Simulation summary

hexagonal Ga2S3 in P61, Te substituting for S (site 3 of 3), 1 in 18 / r2SCAN / substitution energy 1.13 eV